Simulation summary

α-AlF3(01-12) at its sixfold site, top Al atom (originally bonded to 6 F) carrying 2 OiPr (the surface has 2 F fewer), 1.92 nm² cell by r2SCAN+rVV10 (remark: a state may be metastable) → Al Bader charge 2.64 e, total Bader charge on the ligands -1.61 e, Al atom outward displacement 0.05 Å, shortest Al–surface bond length 1.86 Å, no. of Al-surface bonds left 4